First-principles data

amorphous InGaZnO4 (cooled at 270 K/ps), O atom (bonded to 2 Ga and 1 Zn at 1.88 to 2.09 Å), defect-free, quenched sample 4 by LAK on r2SCAN geometries (remark: such values missed their lab check; a learned potential made the glass) → ¹⁷O C_Q -3.69 MHz